Task: estimate the ωB97M-V//r2SCAN+rVV10 result for the reaction O-SiH(NMe2)2* → O-SiH2(NMe2)* + MeN=CH2 (β-hydride elimination; following O-H* + SiH(NMe2)3 → O-SiH(NMe2)2* + HNMe2; the grafted Si is bonded to one O of the surface) on SiO₂(101) surface (α-cristobalite) bearing 4.9 OH/nm² as single silanols (A = 1.63 nm² per surface cell) (remark: not checked against measurements; a lower path may exist).
Answer: activation barrier 3.26 eV and Eb,rev referenced to the adsorbed products 1.63 eV

Task: estimate the r2SCAN on HSE06 geometries result for the point defect Ge_Zr in monoclinic ZrO₂ (charge -1, spin 1/2, about C1 symmetry, nucleus: Zr with 7 O at 2.04 to 2.28 Å, 3.65 Å from the atom with the most spin) (remark: this charge is never the stable one; the isotropic part lacks core polarization; in a test radical the isotropic part was over 25% off the all-electron value).
Answer: ⁹¹Zr anisotropic hyperfine coupling constant b (A∥ = a + 2b) -1.39 MHz

Q: What does DFT (LDA) give for polar orthorhombic ZrO₂ (space group 29) with cation-site Sr at 6.25% and compensating O vacancies on 3.12% of the O sublattice (fully relaxed, single Zr₃₀Sr₂O₆₂ SQS) (remark: not checked against measurements)?
A: The a is 5.233 Å, the b lattice parameter is 5.022 Å and the cell parameter c is 5.081 Å.

Q: What does transition-state theory on ωB97M-V//r2SCAN+rVV10 give for the reaction O-H* + AlMe2(OiPr) → O-AlMe(OiPr)* + CH4 (first ligand exchange) on hydroxylated β-Ga2O3(010), with 5.8 terminal OH and 5.8 bridging OH per nm² (1.37 nm² cell) (remark: r2SCAN+rVV10 missed its lab check on barriers)?
A: The log10[k(100 °C)/s⁻¹], starting from the adsorbed state is 2.9, the log10[k(200 °C)/s⁻¹], starting from the adsorbed state is 4.8, the log10[k(300 °C)/s⁻¹], starting from the adsorbed state is 6.0 and the log10[k(400 °C)/s⁻¹], starting from the adsorbed state is 6.9.

Task: estimate the ωB97M-V//ωB97X-D3(BJ) result for the gas-phase reaction MoCl5 + Si(OCH3)(OSiH3)3 → Mo(OSi(OSiH3)3)Cl4 + CH3Cl (second reactant: a molecular model of a methoxy group; surface modeled: silica) (remark: not checked against measurements).
Answer: reaction enthalpy ΔHr (298 K) -78.0 kJ/mol, Gibbs free energy of the products relative to the reactants at 100 °C and 1 bar -58.9 kJ/mol, Gibbs free energy of the products relative to the reactants at 200 °C and 1 bar -54.2 kJ/mol, Gibbs free energy of the products relative to the reactants at 300 °C and 1 bar -49.7 kJ/mol and Gibbs free energy of the products relative to the reactants at 400 °C and 1 bar -45.3 kJ/mol

Task: estimate the DFT-r2SCAN result for the (B_Mg–Va_O) defect complex in B1 MgO (charge +3, Cs symmetry, local vibrational mode: the 2nd highest of 4).
Answer: KE(defect B)/KE(mode) 0.73, fractional contribution to the mode's kinetic energy from the larger contributor of 2 oxygen atoms 1.41 Å from the defect's boron 0.12, KE(O)/KE(mode) for O at 1.41 Å from defect B (lower ratio of 2 such atoms) 0.11 and angle between ⟨110⟩ and the displacement of the defect B atom 1 deg

Task: estimate the r2SCAN+rVV10 with HSE06 band edges result for Zn on In's site in zinc-blende InP (F-43m) (with the pure elements as reservoirs) (remark: not checked against measurements).
Answer: ΔHf (EF = E_VBM + Eg/2) 0.45 eV and thermodynamically stable charge state at EF = E_VBM + Eg/2 -1 e

Q: What does r2SCAN+rVV10 give for SiH₃(NiPr₂) adsorbed on a bare amorphous InGaZnO₄ slab (associative (non-dissociative) adsorption at 0.86 nm⁻²) (remark: partly dissociated, with a bond stretched by over 18%; one small patch, and a learned potential made the glass; at best metastable, as a reacted form is lower in r2SCAN+rVV10; a bond of the surface opens)?
A: The shortest bond from adsorbate N to surface In is 2.21 Å, the shortest bond from adsorbate Si to surface O is 1.67 Å, the shortest bond from adsorbate H to surface Zn is 1.62 Å, the largest Si-H bond length change, adsorbed minus free molecule is 0.273 Å, the largest Si-N bond length change, adsorbed minus free molecule is 0.239 Å and the largest C-N bond length change, adsorbed minus free molecule is 0.042 Å.

Task: estimate the r2SCAN-D4//ωB97X-D3(BJ) result for the electron-induced ion-pair dissociation of gaseous Ni(CO)₃(NH₃) into NH₃⁺ and Ni(CO)₃⁻ (remark: not checked against measurements).
Answer: thermodynamic threshold (T = 0 K) 9.25 eV

Task: estimate the rev-vdW-DF2 result for the cyclic adsorbate cyclo[CCH(O)CH₂CH₂CCHCHCH] on a Rh(211) slab.
Answer: shortest O–Rh bond length between adsorbate and surface 2.07 Å, shortest C–Rh bond length between adsorbate and surface 2.06 Å, length of the O–C bond in the adsorbed state 1.44 Å and longest C-C bond length in the adsorbate 1.54 Å

Q: What does DFT-r2SCAN give for the (Sn_Hf–Oᵢ) defect complex in m-HfO₂ (q = +2)?
A: The O Bader charge (one atom, 2.9 Å from the defect center) is -0.72 e, the average partial charge from Bader analysis of 2 oxygen atoms 3.0 Å away from the defect center is -1.34 e, the Hf Bader charge (one atom, 3.0 Å from the defect center) is 2.67 e, the O Bader charge (one atom, 3.1 Å from the defect center) is -1.34 e, the O Bader charge (one atom, 3.2 Å from the defect center) is -1.34 e and the O Bader charge (one atom, 3.3 Å from the defect center) is -1.27 e.

Task: estimate the optB88-vdW//rev-vdW-DF2 result for CH3CH(C)OH adsorbed on Co(0001) (remark: the same calculation in rev-vdW-DF2 missed its lab check).
Answer: formation energy relative to CH₄(g), H₂O(g) and H₂(g) 2.60 eV

Q: What does DLPNO-CCSD(T)/CBS//B3LYP-D4 plus ωB97M-V/SMD solvation give for the formation of HF and Si(OH)₃(OOH) from H₂O₂ and SiF(OH)₃ in aqueous solution (solutes in molecular (undissociated) form, 1 M in pure water, implicit solvation only) (remark: checked against only a few measurements; the continuum hydrates HF too weakly)?
A: The free energy of reaction ΔGr (T = 25 °C) is 57.8 kJ/mol.

Q: What does transition-state theory on optB88-vdW//r2SCAN+rVV10 (no better than guessing on published processes) give for the initial uptake of tricarbonyl(trimethylenemethane)ruthenium after the inhibitor butanal (100 Pa; a full layer wherever it stays) on Ru(0001) (clean) vs. a-TiO₂ (4.1 OH nm⁻²) (precursor pressure of 10 Pa) (remark: r2SCAN+rVV10 missed its lab check on sticking probabilities; first steps on ideal surfaces, not a film's selectivity; one patch of a glass that a learned potential made; the limits are for a further step that takes 1 s or no time; this approach missed its lab check on selectivity; uptake on Ru(0001) may be too high; uptake on TiO2 is rough)?
A: The lower limit of log10 of the uptake-rate ratio Ru(0001)/TiO₂ at 350 °C is -1.8 and the log10(uptake rate on Ru(0001) / uptake rate on TiO₂) at 350 °C, upper limit is 0.2.

Task: estimate the r2SCAN-D4//ωB97X-D3(BJ) result for the gas-phase dissociative electron attachment e⁻ + MoCp(OH)2 → Mo(OH)2⁻ + Cp (remark: not checked against measurements; a ground state's spin is unsure).
Answer: thermodynamic threshold (T = 0 K) 2.79 eV

Q: What does rev-vdW-DF2 give for the reaction Ti(cyclo[CCHCHCHCH])Cl3* → TiCl3* + cyclo[CCHCHCHCH]* on Si-terminated C54-TiSi2(111) (remark: this method puts whole depositions too far uphill; the surface itself rearranges)?
A: The reaction energy for separately adsorbed reactants and products is 0.33 eV.

Q: What does rev-vdW-DF2//PBE0-D3(BJ) give for the gas-phase reaction SiH3N(C(CH3)(NCH(CH3)2))(CH(CH3)2) → HiPr-amd + SiH2 (HiPr-amd: N,N'-diisopropylacetamidine) (remark: not checked against measurements)?
A: The heat of reaction, ΔH, at 298 K is 261.0 kJ/mol.

Q: What does r2SCAN+rVV10 give for a C atom (bonded to O and S, and to 3 Ru of the surface) of intact adsorbed COS on Ru(0001) slab with an ordered (2×2) overlayer of O adatoms in threefold hcp positions (¼ monolayer) (0.99 nm⁻² coverage) (remark: partly dissociated, with a bond stretched by over 18%; at best metastable, as a reacted form is lower)?
A: The C–O bond length is 1.25 Å, the C–S bond length is 1.84 Å, the closest C–Ru contact distance to the surface is 2.02 Å, the distance from C to the farthest surface Ru atom bonded to it is 2.45 Å and the Δz above the uppermost heavy atom of the adsorbate-free surface is 0.4 Å.

Task: estimate the r2SCAN molecular dynamics result for one impact of a neutral 5 eV Cl atom on clean (110)-oriented tungsten surface (normal impact on a slab at 0 K, aimed 0.1 Å away from the topmost W, with a top W atom 0.10 Å off the incident axis and another W, 2.1 Å deep, 1.48 Å off it, signed depth from the topmost host atom, negative outward) (remark: one trajectory, not a mean).
Answer: projectile's kinetic energy 1.3 fs into the simulation 6.62 eV, projectile's kinetic energy 11.5 fs into the simulation 7.65 eV, projectile's kinetic energy 21 fs into the simulation 8.31 eV, projectile's kinetic energy 33.6 fs into the simulation 0.09 eV, projectile's kinetic energy 37.1 fs into the simulation 1.26 eV and projectile's kinetic energy 50.1 fs into the simulation 5.33 eV

Task: estimate the r2SCAN-D4//ωB97X-D3(BJ) result for the gas-phase dissociative electron attachment e⁻ + WCl2Br → WCl2 + Br⁻ (remark: not checked against measurements; a ground state's spin is unsure).
Answer: thermodynamic threshold (T = 0 K) 0.58 eV

Task: estimate the one-shot HSE06 on r2SCAN+rVV10 orbitals and geometries result for a free-standing Hf₀.₅Zr₀.₅O₂ slab (parent phase: monoclinic P21/c, orientation: (1̄11), cation layers: 5) (Hf/Zr in alternate layers, double-sided adsorption, 4 HF per side, cell area 44 Å²) (remark: not checked against measurements).
Answer: surface formation energy (mean of both faces, relative to the crystal and free HF at 0 K) -0.94 J/m², formation energy relative to monoclinic P21/c bulk and gas-phase HF at 0 K -257.9 meV per cation and average adsorption energy E_ads per HF molecule, referenced to the clean slab (negative if favourable) -1.387 eV

Task: estimate the DFT-r2SCAN result for amorphous WN with one W atom replaced by Ag (mean of the per-site values) (remark: a learned potential made the glass).
Answer: Bader charge of Ag 0.33 e, Bader volume of Ag 15.2 Å³, local moment on the Ag atom 0.0 μB and first-neighbour distance of the Ag atom 2.21 Å

Q: What does DFT-HSE06 give for the (Va_Ga–Va_P) defect complex in zinc-blende GaP (F4̄3m, No. 216) (charge -3, spin 1/2, about Cs symmetry, nucleus: Ga with 3 P at 2.42 to 2.53 Å and 1 Ga at 2.82 Å, 3.46 Å from the atom with the most spin, mean of 2 alike) (remark: the isotropic part lacks core polarization)?
A: The isotropic hf interaction constant a of ⁶⁹Ga is 259 MHz and the dipolar hyperfine coupling T(⁶⁹Ga) (A∥ = A_iso + 2T) is 10.6 MHz.

Q: What does harmonic transition-state theory on optB88-vdW//rev-vdW-DF2 give for Mo(NH₃)Cl₃* → MoCl₃* + NH₃* on the Mo/N-terminated β-Mo₂N(001) surface (remark: the same calculation in rev-vdW-DF2 missed its lab check on barriers; the barrier may be far too high, as the path may not begin at the reactant's lowest pose)?
A: The log₁₀ of the forward rate constant kf (s⁻¹) at 200 °C is 4.2, the log₁₀ of the forward rate constant kf (s⁻¹) at 300 °C is 5.6 and the log₁₀ of the forward rate constant kf (s⁻¹) at 400 °C is 6.7.